Computed values

With r2SCAN meta-GGA, we obtain for a neutral Zn vacancy (V(Zn)) (site 2 of 3) in triclinic Mg4CdZn3O8 [P1] (32 atoms/cell) a mean outward relaxation of the nearest neighbours around the defect of 0.270 Å and a maximum host-atom displacement Δr_max of 0.288 Å.